formula & space group & system & functional & remark & result \\
\hline
PtRhSi2Y & I-4m2 & neutral silicon on the rhodium site (Si_Rh), 25 atoms/cell & r2SCAN & - & mean outward shift of the defect site's first shell of neighbours 0.073 Å; largest shift of a host atom 0.073 Å \\
Mg2SeTe & Cm & Sb substituting for Se (site 2 of 2), 1 in 12 & PBEsol & - & substitution energy 3.11 eV \\
CrS2 (chromium disulfide) & R3m & - & LAK & - & electron effective mass 1.30 m_e \\
BeP2 (beryllium diphosphide) & P21/c & (001) surface plane, 10.3 Å thick film & HSE06 & - & surface energy 1.22 J/m2 \\
RuIrCo4 & Amm2 & (010) surface, 6.5 Å film & HSE06 & doubtful & work function 4.25 eV \\
MnS4Sb2 & P-1 & chlorine on the sulfur site (Cl_S) (site 2 of 4), 1-in-16 replacement & r2SCAN & not the ground state; doubtful: the moment doesn't fit the electron count, so bands are partly filled on this k-mesh & net spin moment of the cell 20.33 μB; largest spin moment on one atom 4.452 μB \\
Cd3O7Zn4 & R3m & - & HSEsol & - & calculated widest gap near the Fermi level 1.137 eV; calculated gap between filled and empty levels 1.137 eV \\
(100)-oriented IrPd2Zn5 surface & I4/mmm & 3.9 Å thick film & r2SCAN+D3(BJ) & - & work function 4.27 eV \\